Computed values

r²SCAN+SOC run on Mg2Hf3ZrIn2 intermetallic [Fmmm] finished: density of states within about 0.4 eV of the Fermi energy = 0.761 states/eV per atom
PBEsol+U run on LaCrCl3F3 [Fmm2] finished: V/N = 24.4 Å^3/atom
DFT-PBEsol run on Li6S2Se [I4/mmm], (101) surface, 7.9 Å film finished: E_surf = 0.49 J/m²
DFT-PBEsol run on La3AlO (lanthanum aluminum oxide) [Cmcm] finished: elastic-constant Debye temperature T_D = 245.8 K